First-principles data

| Crystal | Symmetry | System | Method | Remark | Net moment [μB per atom] |
|---|---|---|---|---|---|
| Co₃Ni₂O₈ (100) | C2/m, #12 | d_slab = 4.4 Å | DFT (r2SCAN) | - | 0.54 |
| Nb₂V₃Mo₂ (0001) | R3̄m, #166 | d_slab = 6.2 Å | SOGGA | - | 0.67 |
| Ta₂MnFe (110) | P4/mmm, #123 | d_slab = 8.6 Å | DFT-PBEsol | - | 0.01 |
| Mn2AlSi | - | (100) film, about 8 Å thick (on the ordered crystal's own axes) | DFT-PBEsol | - | 1.19 |
| iron monostannide (FeSn) | - | (101̄1) slab, about 8 Å thick, with lead in place of the outermost tin | DFT (r2SCAN) | - | 1.33 |
| MnAu₂Zn (110) | Fm3̄m, #225 | d_slab = 6.6 Å | DFT (r2SCAN) | - | 1.13 |
| Fe₆Co | I4/mmm, #139 | - | BEEF-vdW | - | 2.27 |
| Fe₂CoNi₄ (110) | I4/mmm, #139 | d_slab = 8.7 Å | DFT (r2SCAN) | - | 1.53 |
| BaRuO₄ | I4₁/a, #88 | - | hybrid DFT (HSE06) | not the ground state | 0.33 |
| CoSb₂O₃Br₂ | P1̄, #2 | - | LDA+U | not the ground state | 0.38 |
| Pr₂Pt₂In | P4/mbm, #127 | - | hybrid DFT (HSE06) | - | 0.83 |
| Co₄Ni₃ (0001) | P6₃/m, #176 | d_slab = 7.9 Å | DFT (r2SCAN) | - | 1.38 |